DFT results

| crystal | space group | method | result |
|---|---|---|---|
| Sc2AlB2 | P-6m2 | DFT (r2SCAN) | root-mean-square Fermi velocity 4.88 10⁵ m/s; plasma frequency along a 6.05 eV; plasma frequency along b 6.05 eV; plasma frequency along c 3.62 eV |
| Ag2BeSnS4 | No. 121 | ensemble Monte Carlo (on r²SCAN's valleys corrected by HSE06) | drift velocity of electrons at 100 kV/cm 1.40 10⁷ cm/s |